First-principles data

## IrCl(CO)<sub>3</sub>* dissociation into IrCl(CO)<sub>2</sub>* and CO* on Cl-precovered Ir(111) (6.8 Cl/nm²), surface cell area 1.03 nm²
harmonic transition-state theory on rev-vdW-DF2 results
remark: this method missed its lab check on clean surfaces' barriers; the layer rearranges into a higher form than its reference, and a lower one may exist; may be too fast, as any rise to the separated fragments isn't counted
log10 k<sub>fwd</sub> (s⁻¹) at 200 °C: 7.8
log10 k<sub>fwd</sub> (s⁻¹) at 300 °C: 8.6
log10 k<sub>fwd</sub> (s⁻¹) at 400 °C: 9.2
log10 of the reactive sticking coefficient at 300 °C, neglecting site blocking by the layer: 0.0

## the aqueous half-reaction [VOCl2(H2O)3] + e⁻ ⇌ [VCl2(OH)2(H2O)2]⁻
LC-ωPBE-D3(BJ)/SMD//B3LYP-D4 with no outer waters and a literature proton hydration energy results
remark: the same calculation in ωB97M-V/SMD missed its lab check; the method's mean absolute error on like measurements is 0.44 V
standard-state reduction potential referenced to SHE: 0.02 V

## nitrogen substituting for oxygen in amorphous indium gallium zinc oxide (In:Ga:Zn = 2:3:1), per-site values, averaged
r²SCAN results
remark: a learned potential made the glass; not checked against measurements, and a related check on crystals missed; a single hole may be bound too weakly
effective electron correlation energy (U): -0.08 eV

## gaseous CO, name: carbon monoxide
binary-encounter-Bethe (BEB) theory on G0W0 levels//ωB97X-D3(BJ) results
remark: not checked against measurements
total ionisation cross section σ<sub>ion</sub> for 200 eV electrons: 2.39 Å²
total ionisation cross section σ<sub>ion</sub> for 500 eV electrons: 1.51 Å²
total ionisation cross section σ<sub>ion</sub> for 1000 eV electrons: 0.940 Å²

## amorphous indium gallium oxide with an atomic In:Ga ratio of 2:1, Ga atom (with a share of the trapped electrons; neighbours O at 1.88, 1.92 and 1.96 Å; nearest metal In at 2.77 Å; 1.6 Å from the defect) at an O vacancy (charge 0; the missing O was bonded to 2 In and 1 Ga; nearest metals Ga at 1.6 Å, In at 2.0 Å, In at 2.6 Å, In at 3.1 Å and In at 3.4 Å)
LAK ΔSCF on r2SCAN geometries results
remark: not checked against measurements; a learned potential made the glass
Ga 2p XPS binding energy shift vs. the mean over Ga atoms in the defect-free film: -0.56 eV

## aqueous cleavage of the Ge-H bond of Ge(GeH3)3-H (a cluster model of germanium) by HF with H3O⁺, 3 additional explicit water molecules, 1 M preassociated etchant, direct pathway without adduct formation
r2SCAN-D4/SMD//B3LYP-D4 results
remark: this method missed its lab check; ωB97M-V's barriers for Ge and SiGe are far above those from measured etch rates
Gibbs free energy of activation ΔG‡ at 25 °C for the greatest climb from the reactants or any previously reached minimum: 124.2 kJ/mol
base-10 logarithm of the per-bond Eyring rate in s⁻¹ at 25 °C and a pre-associated etchant concentration of 1 mol L⁻¹: -9.0

## CH<sub>3</sub>CH<sub>2</sub>I(ads) → CH<sub>2</sub>CH<sub>2</sub>I(ads) + H(ads) on Me-amd-precovered (3.1 nm⁻²) Ru(0001), 1.59 nm² cell, Me-amd: N,N'-dimethylacetamidinate
harmonic transition-state theory on rev-vdW-DF2 results
remark: this method missed its lab check on clean surfaces' barriers; any barrier to entering the layer is left out; only an estimate, as no saddle converged; may be too fast, as any rise to the separated fragments isn't counted; a reactant or product has no intact minimum; further bonds break past the saddle
log10 of the reactive sticking coefficient at 300 °C, neglecting site blocking by the layer: -3.9

## bare tetragonal SrTiO3(001), TiO2-ended, ordered monolayer of the alcohol C8H18O (R-OH → RO* + H*, R = octyl, H* on a surface anion), packing density 3.3 molecules/nm², 1 per supercell
rev-vdW-DF2 results
remark: this kind of calculation missed its lab check
ML thickness (top atom of uncoated substrate to top atom of film, leaving out H): 7.6 Å

## Cu (space group Fm-3m, cubic), ordered alloy with Mg substituting for 1 of 16 Cu atoms, Cu<sub>15</sub>Mg, neutral, Im-3m symmetry
PBEsol results
average cell edge a reduced to the host unit cell: 3.599 Å

## sapphire (Al<sub>2</sub>O<sub>3</sub>), yttrium-chlorine pair (Y<sub>Al</sub>–Cl<sub>O</sub>), charge +2, spin 1/2, about C1 symmetry, nucleus: O with 3 Al at 1.86 to 1.94 Å and 1 Y at 2.09 Å, 2.2 Å from the atom with the most spin
HSE06 results
¹⁷O HFC principal value A<sub>ii</sub> (lowest in magnitude): -20.4 MHz
intermediate-magnitude principal value of the ¹⁷O hyperfine tensor: -20.8 MHz
¹⁷O principal hyperfine coupling constant (largest in magnitude): -115 MHz
core-polarization contribution to the ¹⁷O isotropic hyperfine coupling constant: 25.8 MHz

## isolated slab with 6 metal-atom layers built from bulk ferroelectric Pca21 ZrO<sub>2</sub> in the (111) orientation, polar axis c, with 1 × (OH⁻ added on the positive face and H⁺ added on the negative face), doped with 1 Ti for Zr per 46 Å² cell, dopants in the outermost cation layer at the polarization's positive face
r2SCAN on r2SCAN+rVV10 geometries results
remark: the same calculation in r2SCAN+rVV10 missed its lab check
Ti seg. energy vs. mid-film position (favorable when negative): -0.324 eV per Ti

## aqueous equilibrium [Ce(H2PO4)2(H2O)6]⁺ + H2PO4⁻ ⇌ [Ce(H2PO4)3(H2O)6], ligand, in any protonation state: phosphate
PBE0-D3(BJ)/SMD//B3LYP-D4 with no outer waters results
remark: the same calculation in ωB97M-V/SMD missed its lab check; the method's mean absolute error on like measurements is 10.0 log units
log stability constant (log₁₀ K) at 25 °C: 4.1

## amorphous In-Ga-Zn-O (In:Ga:Zn = 3:2:1), O atom (bonded to 1 In, 1 Ga and 1 Zn; 2.68 Å from the defect) at interstitial H (charge -1; as H on metal; nearest metals In at 1.9 Å, In at 1.9 Å, Zn at 2.3 Å, In at 2.7 Å and Ga at 3.3 Å)
r²SCAN results
remark: such values missed their lab check; a learned potential made the glass; usually not the lowest form at this charge
¹⁷O QCC (C_Q): 5.06 MHz
quadrupolar asymmetry: 0.49

## SrHfO<sub>3</sub> perovskite with combined Bi_Sr and K_Sr substitution (1 and 1 per 8 f.u.), unstressed, most stable arrangement identified, Pm space group, pseudo-cubic notation with a ≤ b ≤ c
PBEsol results
remark: not checked against measurements
length of lattice vector a: 4.060 Å
lattice parameter b: 4.073 Å
unit-cell edge length c: 4.079 Å
formula-unit volume: 67.47 Å3
⟨B–X–B⟩ angle (B = octahedral cation, X = bridging anion): 156.2 deg
maximum lattice angle deviation from 90°: 0.5 deg

## bulk solid phase of LaCl<sub>3</sub> (space group P63/m), etch reaction LaCl3(s) + dmpe(g) → LaCl3(dmpe)(g) (dmpe = 1,2-bis(dimethylphosphino)ethane)
r2SCAN+rVV10 results
overall reaction energy, normalized per atom removed: 1.52 eV

## rearranged form of bare monoclinic HfO2(001), then modified (O replaced by S: 2.8 per nm²), recoil ejection of HfS from the surface, kick along the outward normal to the group HfS as a whole with ligands that it shared with its neighbours, which has 4 Hf-O, 1 Hf-S and 1 S-Hf bonds to the surface and whose Hf lies 1.16 Å below the highest atom, 1.06 nm² cell at 0 K, one trajectory after a recoil of 18.43 eV, the departing fragment being the kicked atoms with any ligands that hung on them, less any that have broken away
r2SCAN molecular dynamics results
surface-normal kinetic energy of the escaping fragment at 14.19 fs: 16.14 eV
surface-normal kinetic energy of the escaping fragment at 26.15 fs: 13.43 eV
surface-normal kinetic energy of the escaping fragment at 41.77 fs: 10.63 eV
surface-normal kinetic energy of the escaping fragment at 59.04 fs: 8.40 eV
surface-normal kinetic energy of the escaping fragment at 77.04 fs: 6.73 eV
surface-normal kinetic energy of the escaping fragment at 101.03 fs: 4.51 eV

## clean (110) face of SnO<sub>2</sub> in the rutile structure, C atom (in C3H9Si; bonded to 3 H and Si; C-Si 1.88 Å) of reacted SiMe3Cl (split into C3H9Si (on O) and Cl (on Sn)), coverage 0.78 × 10¹⁴ cm⁻²
HSE06 ΔSCF on r2SCAN+rVV10 geometries results
remark: not checked against measurements; other products may be lower
C 1s binding energy shift relative to C bonded to 3 H and one Si in gas-phase SiMe3Cl: 0.05 eV

## bare Rh(111), Cr atom (in C4CrO4; bonded to 4 C, and to 3 Rh of the surface) of reacted Cr(CO)6 (split into C4CrO4 (on Rh) and 2 × CO (on Rh)), coverage 1.01 per nm²
r2SCAN ΔSCF on r2SCAN+rVV10 geometries results
remark: its lab check passed, but had no case like this; its calibration, in a metal, may not carry over; other products may be lower; less sure for a transition metal in a compound
Cr 2p3/2 BE (vs. E<sub>F</sub>, one-point calibration to experiment): 573.88 eV

## Nb<sub>3</sub>Al (space group Pm-3n, cubic), freestanding [100]-oriented nanowire, 0.42 nm in diameter,, 4 atoms/cell, cell formula AlNb<sub>3</sub>
PBEsol + non-self-consistent spin-orbit coupling on rescaled r2SCAN geometries results
electronic DOS per atom at the Fermi energy (smearing applied, Fermi energy in the bandgap): 0.0021 states/(eV atom)

## beta-Ga2O3 (space group C2/m), Pd on Ga's site, charge -1, spin 1, on the Ga site with 6 O at a mean 2.00 Å, about Cs symmetry
PBEsol on HSE06 geometries results
integrated spin density summed over all Ga sites: 0.05 electrons
integrated spin density summed over all O sites: 0.69 electrons
integrated spin density summed over all Pd sites: 1.26 electrons

## amorphous In-Ga oxide (In:Ga = 1:1), O atom (neighbours Ga at 1.82 Å (which has 4 O), Ga at 2.08 Å (4 O), In at 2.15 Å (6 O), In at 2.27 Å (6 O); 2.36 Å from the defect) at an O vacancy (charge 0; the missing O was bonded to 1 In and 2 Ga; nearest metals In at 1.5 Å, Ga at 1.8 Å, Ga at 2.5 Å, Ga at 3.0 Å and Ga at 3.6 Å), 1 eV broadening, energy scale calibrated to ZnO's measured peak
r2SCAN with a full core hole results
remark: not checked against measurements; a learned potential made the glass
σ<sub>peak</sub> (O K-edge absorption, 1st of 3 peaks): 1.21 Mb
cross section at the 2nd of 3 maxima in the O K-edge NEXAFS: 0.58 Mb
O K-edge XANES peak cross-section (peak 3 of 3): 0.47 Mb

## 2H-AlN, vacancy-boron pair (V<sub>Al</sub>–B<sub>Al</sub>), net charge -1, spin quantum number 1, approx. C1 local symmetry
PBEsol on HSE06 geometries results
integrated spin density summed over all Al sites: 0.05 electrons
integrated spin density summed over all B sites: -0.01 electrons
integrated spin density summed over all N sites: 1.96 electrons

## reaction MoCp2Cl2(g) + 2 chd(g) → Mo(s) + 2 C6H6(g) + 2 CpH(g) + 2 HCl(g), chd: 1,3-cyclohexadiene
ωB97M-V with measured sublimation enthalpies results
remark: this method missed its lab check
reaction enthalpy at 298 K: -0.03 eV

## cubic Sc2O3 (space group Ia-3), Zr on Sc's site next to interstitial H, charge 0, C1 symmetry, local vibrational mode: the highest of 3
RPBE at r2SCAN's lattice results
harmonic mode frequency ω (80-site supercell, Brillouin zone sampled at one point): 1421 cm-1